{"formula": "Cs2KYNb2O8", "sg": "P3m1", "xc": "DFT (LDA)", "remark": "doubtful: it includes the strain energy of another functional's geometry", "mixing enthalpy with respect to P-3m1 K3YNb2O8 and P-3m1 Cs3YNb2O8 [meV per atom]": -0.265}